Simulation summary

[EAM (force field)] TiTa4W5 (P4/mmm): lowest optical phonon frequency at Γ (imaginary shown as negative) = 52.07 1/cm
[r2SCAN] MgAu2SiS2Se2 (C2): lowest optical phonon frequency at Γ (imaginary shown as negative) = 40.25 1/cm
[PBEsol] MgSn2P2 (R-3m): lowest optical phonon frequency at Γ (imaginary shown as negative) = 75.04 1/cm
[PET-MAD-S 1.6 (machine-learned potential)] CdZnSeTe (R3m): lowest optical phonon frequency at Γ (imaginary shown as negative) = 39.29 1/cm